Simulation summary

* amorphous In-Ga-Zn oxide (In:Ga:Zn = 10:1:1), In atom (with a share of the trapped electrons; neighbours O at 2.09, 2.12, 2.12 and 2.20 Å; nearest metal Ga at 2.81 Å; 2.05 Å from the defect) at an O vacancy with one H 2.5 Å away (charge -1; as H on metal; the missing O was bonded to 3 In and 1 Ga; the metals nearest to the vacant site are Ga at 1.6 Å, In at 2.1 Å, In at 2.2 Å, In at 2.4 Å and In at 3.6 Å): r2SCAN (remark: a learned potential made the glass; the structure isn't a minimum in HSE06; metals trap two of the electrons, and in HSE06 such forms are almost never as stable as charge +1) change in s-orbital occupation in the atomic sphere relative to the same atom in the defect-free structure 0.05